First-principles data

HSE06-D3(BJ)//r2SCAN+rVV10 with a CCSD(T) cluster correction run on α-cristobalite SiO2(101) at a hydroxyl coverage of 4.9 nm⁻² (one OH per silanol Si), reaction O-Si(SiCl3)Cl2* + H2 → O-SiH(SiCl3)Cl* + HCl (co-reactant's ligand exchange; following O-H* + Si2Cl6 → O-Si(SiCl3)Cl2* + HCl; the grafted Si is bonded to one O of the surface; SiCl3 = trichlorosilyl), in-plane supercell area of 1.63 nm² (remark: r2SCAN+rVV10 missed its lab check on barriers) finished: forward barrier from the adsorbed state = 2.25 eV, relative energy of the TS (separated reactants = 0) = 2.16 eV, reverse barrier from the adsorbed products = 1.47 eV, effective activation barrier E_eff (maximum height of any state above any preceding state, desorption included) = 2.25 eV